Simulation summary

Q: What does PBEsol on r2SCAN geometries give for Ni_Zr in zirconium(III) nitride in #225 (chemical-potential range limited by precipitation of the pure elements or by vacancies forming spontaneously, without other compounds as competing phases) (remark: not checked against measurements)?
A: The dissolution energy of Ni from bulk Ni (Zr-rich) is 3.65 eV and the dissolution energy of Ni from bulk Ni (N-rich) is 0.68 eV.

Task: estimate the r2SCAN meta-GGA result for interstitial Co in amorphous Al₂O₃ (q = 0, ensemble mean over amorphous models, lowest-energy site in each) (remark: not checked against measurements; a learned potential made the glass; the glass settled further in some cells).
Answer: formation energy with μ_Co = E(bulk Co) 3.13 eV and solution energy relative to a free Co atom -1.50 eV

Q: What does rev-vdW-DF2 on r2SCAN+rVV10 geometries give for one Ar atom in amorphous phosphosilicate with a 1:8 phosphorus-to-silicon atom ratio (represented by Si₃₂P₄O₇₄) (most favorable site in one cell, center to nearest glass atom 3.02 Å before insertion, shortest contact after insertion 3.16 Å for Ar–O) (remark: not checked against measurements; the glass is a bond-switching model)?
A: The solution energy (relative to the free gas, negative if bound) is -0.21 eV.

Q: What does RPBE on rescaled r2SCAN geometries give for O bound to a monovacancy in molybdenum in #229 (O adjacent to 5 Mo, relative to the vacancy-free host and O₂ gas) (remark: not checked against measurements)?
A: The dissolution energy neglecting zero-point vibrations is 0.48 eV and the ΔE_sol (with r2SCAN ZPE correction) is 0.51 eV.

Q: What does PBEsol on r2SCAN geometries give for interstitial Na in amorphous Ta₂O₅ (+1 charge state, Fermi level at the middle of the gap, averaged over supercells using the most stable site in each) (remark: not checked against measurements; a learned potential made the glass)?
A: The formation energy with μ_Na = E(bulk Na) is -2.85 eV and the solution energy relative to a free Na atom is -4.00 eV.

Q: What does PBEsol on r2SCAN geometries give for an extra Pb atom in porous organosilicate glass (SiCOH) with two methyl groups to three Si (charge +2, Fermi level at mid-gap, mean over cells' lowest sites) (remark: not checked against measurements; the glass is a bond-switching model)?
A: The formation energy with μ_Pb = E(bulk Pb) is 3.46 eV and the solution energy relative to a free Pb atom is 0.11 eV.

Q: What does r2SCAN meta-GGA give for W_Al in ruthenium monoaluminide in #221 (remark: not checked against measurements)?
A: The defect formation energy of dissolved W, chemical potentials fixed by bulk W and bulk Al is 0.27 eV.

Task: estimate the HSE06 on r2SCAN geometries result for an interstitial Co solute atom in hydrogen-containing amorphous silicon nitride (SiN:H, 20% H) (+1 charge state, Fermi level at the middle of the gap, averaged over supercells using the most stable site in each) (remark: not checked against measurements; the glass is a bond-switching model; the glass settled further in some cells).
Answer: solution energy relative to a free Co atom -2.25 eV

Task: estimate the PBEsol on r2SCAN geometries result for Inᵢ in titanium disilicide in #70 (remark: not checked against measurements; it pushes an atom of Si off its site).
Answer: heat of solution of In from bulk indium 4.01 eV

Task: estimate the r2SCAN+rVV10 on rescaled r2SCAN geometries result for Hᵢ in niobium subnitride in #162 (H at its most stable position, relative to H₂ gas) (remark: not checked against measurements).
Answer: dissolution energy neglecting zero-point vibrations -0.11 eV and ΔE_sol (with r2SCAN ZPE correction) -0.10 eV

Q: What does RPBE on r2SCAN geometries give for W_Ta in ditantalum carbide in #164 (chemical-potential range limited by precipitation of the pure elements or by vacancies forming spontaneously, without other compounds as competing phases) (remark: not checked against measurements)?
A: The dissolution energy of W from bulk W (Ta-rich) is 0.82 eV and the dissolution energy of W from bulk W (C-rich) is -0.18 eV.

Task: estimate the RPBE on rescaled r2SCAN geometries result for one O atom captured by the Al monovacancy in trinickel aluminide in #221 (4 Ni and 1 Al around O, counting Al vacancy formation relative to pure Al, O supplied by H₂O with loss of H₂) (remark: not checked against measurements; run without spin, though r2SCAN would give the crystal moments).
Answer: dissolution energy neglecting zero-point vibrations 4.87 eV and ΔE_sol (with r2SCAN ZPE correction) 4.67 eV

Q: What does r2SCAN on rescaled RPBE geometries give for Clᵢ in nickel in #225 (FM state, most stable position, Cl 6-fold coordinated to Ni, Cl chemical potential from Cl₂(g)) (remark: not checked against measurements; this functional tends to overestimate metals' moments)?
A: The dissolution energy neglecting zero-point vibrations is 5.06 eV and the ZPE-corrected solution energy (ZPE from RPBE) is 5.10 eV.

Task: estimate the r2SCAN+rVV10 on r2SCAN geometries result for interstitial Ru in amorphous Si₄O₅N₂ (+2 charge state, Fermi level at the middle of the gap, averaged over supercells using the most stable site in each) (remark: not checked against measurements; a learned potential made the glass).
Answer: formation energy with μ_Ru = E(bulk Ru) 5.38 eV and solution energy relative to a free Ru atom -1.29 eV

Task: estimate the r2SCAN meta-GGA result for one B atom captured by the Al monovacancy in titanium monoaluminide in #123 (8 Ti and 4 Al around B, counting Al vacancy formation relative to pure Al, B supplied by B₂H₆ with loss of H₂) (remark: not checked against measurements; run without spin, though r2SCAN would give the crystal moments).
Answer: dissolution energy neglecting zero-point vibrations 1.91 eV and zero-point-corrected energy of solution ΔE_sol 1.50 eV

Task: estimate the RPBE on rescaled r2SCAN geometries result for one O atom captured by the Al monovacancy in platinum dialuminide in #225 (O coordinated by 3 Al, one Pt displaced from its lattice site onto the Al sublattice, vacancy formation energy included, referenced to O₂ gas and elemental Al) (remark: not checked against measurements).
Answer: dissolution energy neglecting zero-point vibrations 0.01 eV and ΔE_sol (with r2SCAN ZPE correction) 0.03 eV

Q: What does RPBE on r2SCAN geometries give for interstitial Au in amorphous W₄N (inserted into the largest voids, then relaxed, average over sites) (remark: not checked against measurements; a learned potential made the glass)?
A: The formation energy with μ_Au = E(bulk Au) is 1.22 eV.

Q: What does PBEsol on r2SCAN geometries give for interstitial Mg in OH-containing a-SiO₂ at one OH group per six Si (q = 0, ensemble mean over amorphous models, lowest-energy site in each) (remark: not checked against measurements; the glass is a bond-switching model)?
A: The formation energy with μ_Mg = E(bulk Mg) is -0.46 eV and the solution energy relative to a free Mg atom is -2.18 eV.

Task: estimate the r2SCAN meta-GGA result for Nᵢ in trinickel silicide in #221 (preferred site, N with 6 Ni nearest neighbors, NH₃ as N source and H₂ as by-product) (remark: not checked against measurements).
Answer: dissolution energy neglecting zero-point vibrations 2.97 eV and zero-point-corrected energy of solution ΔE_sol 2.58 eV

Q: What does PBEsol on r2SCAN geometries give for a single Al interstitial in bond-switching amorphous SiO₂ of ordinary density (+2 charge state, Fermi level at the middle of the gap, averaged over supercells using the most stable site in each) (remark: not checked against measurements; the glass is a bond-switching model)?
A: The formation energy with μ_Al = E(bulk Al) is 2.66 eV and the solution energy relative to a free Al atom is -1.15 eV.

Task: estimate the PBE0-D3(BJ) on r2SCAN+rVV10 geometries result for one N2 molecule in organosilica glass (SiCOH) with Si:CH3 = 3:2 (model composition Si₂₇C₁₈O₄₅H₅₄) (most favorable site in one cell, center to nearest glass atom 3.1 Å before insertion, shortest contact after insertion 2.91 Å for N–H) (remark: not checked against measurements; the glass is a bond-switching model).
Answer: solution energy (relative to the free gas, negative if bound) -0.22 eV

Task: estimate the r2SCAN meta-GGA result for an extra Mo atom in OSG (SiCOH) with a CH3:Si ratio of 1:3 (+2 charge state, Fermi level at the middle of the gap, averaged over supercells using the most stable site in each) (remark: not checked against measurements; the glass is a bond-switching model).
Answer: formation energy with μ_Mo = E(bulk Mo) 5.66 eV and solution energy relative to a free Mo atom 0.05 eV

Q: What does RPBE on rescaled r2SCAN geometries give for N bound to a monovacancy in columbium in #229 (N adjacent to 6 Nb, relative to the vacancy-free host and N₂ gas) (remark: not checked against measurements)?
A: The dissolution energy neglecting zero-point vibrations is 0.30 eV and the ΔE_sol (with r2SCAN ZPE correction) is 0.33 eV.

Task: estimate the PBEsol on r2SCAN geometries result for an extra Tl atom in hydrogenated amorphous silicon carbonitride (SiCN:H) with 39% H (charge +3, Fermi level at mid-gap, mean over cells' lowest sites) (remark: not checked against measurements; the glass is a bond-switching model).
Answer: formation energy with μ_Tl = E(bulk Tl) 5.78 eV and solution energy relative to a free Tl atom 3.40 eV